Simulation summary

- cesium mercury phosphide (Cs4HgP2) in No. 166: DFT (PBEsol) crystal density 4.369 g/cm^3, mean nearest-neighbor separation 3.051 Å, unit-cell edge length a 6.113 Å, lattice parameter c 27.98 Å, mean radius of the first coordination shell around the cesium site 3.905 Å